{"formula": "Ba3BeTe2S3", "sg": "P63/mcm", "xc": "r2SCAN+rVV10", "enthalpy of formation [eV atom⁻¹]": -1.7}
{"formula": "orthorhombic Al4CuMgTaTi", "sg": "No. 25", "xc": "r2SCAN meta-GGA", "net magnetic moment μ [μB/atom]": 0.0}
{"formula": "rhombohedral BiCaF6", "sg": "No. 148", "case": "(11-23) face", "xc": "r2SCAN meta-GGA", "surface formation energy [J/m^2]": 0.2}
{"formula": "rhombohedral BO3Rh", "sg": "No. 167", "case": "temperature: 300", "xc": "r2SCAN meta-GGA", "lattice contribution to the thermal conductivity at room temperature, maximized over direction (Boltzmann equation, r2SCAN functional) [W/(m·K)]": 65.65, "average LTC at room temperature excluding isotope scattering, from r2SCAN Boltzmann transport calculations [W/(m·K)]": 63.47, "4-phonon to total scattering rate ratio for heat-carrying modes (phonon BTE, r2SCAN, 300 K) [%]": 3.0, "thermal-conductivity-weighted median phonon mean free path at room temperature from r2SCAN BTE calculations [nm]": 154.3, "BTE-calculated LTC along the a axis at room temperature using r2SCAN [W/(m·K)]": 65.65, "κL along b at room temperature (r2SCAN, phonon BTE) [W/(m·K)]": 65.65}
{"formula": "CdIn6Sb4Se4", "sg": "F-43m", "xc": "r2SCAN+rVV10", "calculated density [g/cm³]": 5.30, "formation energy ΔEcp relative to the most competing phases [meV atom⁻¹]": 77, "atomization energy per atom [eV atom⁻¹]": 2.98}
{"formula": "triclinic AlCrO8V2", "sg": "No. 2", "xc": "r2SCAN+U", "largest atomic magnetic moment [μB]": 2.28, "magnetization [T]": 0.00, "FM stabilisation energy against the most favourable competing order [meV per magnetic atom]": -1.4}
{"formula": "SrTiO3", "sg": "R-3c", "case": "wavelength: 193", "xc": "HSE06 hybrid DFT", "HSE06 refractive index at 193 nm": 2.20, "birefringence Δn (λ = 193 nm, HSE06 bands)": 0.013}
{"formula": "rhombohedral Pt3S2", "sg": "No. 166", "case": "wavelength: 633, thickness: 10", "xc": "r2SCAN, from the optical spectrum", "free-carrier plasma energy [eV]": 4.17}
{"formula": "triclinic CuS3TmZn", "sg": "No. 2", "xc": "r2SCAN+rVV10", "volume [Å³/atom]": 20}
{"formula": "CaLa4Pb2GeBi", "sg": "C2/m", "xc": "r2SCAN meta-GGA", "net magnetic moment μ [μB/atom]": 0.0}
{"formula": "ZrNi2Al4Si", "sg": "I4/mmm", "case": "(116) surface, no spin", "xc": "r2SCAN+rVV10", "surface formation energy [J/m^2]": 1.8}
{"formula": "Li2MgMn3GeAs2", "sg": "P4/nmm", "xc": "r2SCAN meta-GGA", "largest atomic magnetic moment [μB]": 3.77, "magnetization [T]": 0.00, "magnitude of the spin polarization at the Fermi level [%]": 0.00, "FM stabilisation energy against the most favourable competing order [meV per magnetic atom]": -357}
{"formula": "tetragonal Cd5Li2SiTe8", "sg": "No. 119", "xc": "r2SCAN+rVV10", "volume [Å³/atom]": 33}
{"formula": "Sn3Ge", "sg": "Pmn21", "case": "temperature: 300, bands: hse06, doping: 20", "xc": "Boltzmann transport in two models of scattering (r2SCAN's bands fitted to HSE06's, with spin-orbit coupling)", "two-signed S(300 K) [μV/K]": 0.0}
{"formula": "GdCoO3", "sg": "R-3c", "xc": "r2SCAN meta-GGA", "volume [Å³/atom]": 10}
{"formula": "orthorhombic chromium monoboride", "case": "(131) face, spin-paired calculation", "xc": "DFT (PBEsol)", "WF [eV]": 4.5, "lab value": "CrB (Cmcm): work function = 3.03 eV (298 K)"}